| Compound | Symmetry | Case | Functional | Remark | Result |
|---|---|---|---|---|---|
| Cs$_2$Ni$_3$S$_4$ | Fmmm | - | r2SCAN+rVV10 with independent particles and HSE06's gap, where absorption reaches 1 per μm | by direct transitions alone, 0.41 eV above the indirect gap | photon energy at α = 1 × 10⁴ cm⁻¹ 2.82 eV |
| InAlSiO4 | Pna21 | - | r2SCAN with independent particles and HSE06's gap, where absorption reaches 1 per μm | by direct transitions alone, 0.37 eV above the indirect gap | photon energy at α = 1 × 10⁴ cm⁻¹ 3.44 eV |
| ZnZrN2 | R-3m | - | r2SCAN+D4 with independent particles and r2SCAN+D4's gap, where absorption reaches 1 per μm | - | photon energy at α = 1 × 10⁴ cm⁻¹ 1.86 eV |
| SrGe2O | P63mc | - | r2SCAN with independent particles and r2SCAN's gap, where absorption reaches 1 per μm | - | photon energy at α = 1 × 10⁴ cm⁻¹ 1.05 eV |
| K$_2$PtP$_2$ | Cmcm | gap: HSE06, wavelength: 589, thickness: 500 | r2SCAN+rVV10 with independent particles and HSE06's gap, where absorption reaches 1 per μm | by direct transitions alone, 0.19 eV above the indirect gap | photon energy at α = 1 × 10⁴ cm⁻¹ 1.36 eV |
| CdZnSe2 | P3m1 | - | r2SCAN+rVV10 with independent particles and r2SCAN+rVV10's gap, where absorption reaches 1 per μm | - | photon energy at α = 1 × 10⁴ cm⁻¹ 1.29 eV |
| YAgMgS$_3$ | P3m1 | gap: HSE06, wavelength: 589, thickness: 500 | PBEsol with independent particles and HSE06's gap, where absorption reaches 1 per μm | by direct transitions alone, 0.50 eV above the indirect gap | photon energy at α = 1 × 10⁴ cm⁻¹ 3.17 eV |
| NbS$_2$Br$_2$ | C2/m | - | an independent-particle absorption spectrum (r2SCAN+D4, shifted to HSE06's gap) | - | photon energy at α = 1 × 10⁴ cm⁻¹ 2.86 eV; high-frequency dielectric constant ε$_∞$ in the independent-particle approximation 5.93; difference in optical absorption threshold between polarizations 0.51 eV; computed absorption onset relative to the band gap 0.49 eV |